Calculated properties

Os2TiMgC4 [P4mm] | LDA | mean density of states in a window of roughly ±0.2 eV centred on EF 0.486 states/eV per atom
HgZnTe2 [R3m], +3% shear strain between [1-100] and [0001] | Stillinger-Weber (force field) | strain-induced change in total energy 1.233 meV/atom | shear stress τ 0.430 GPa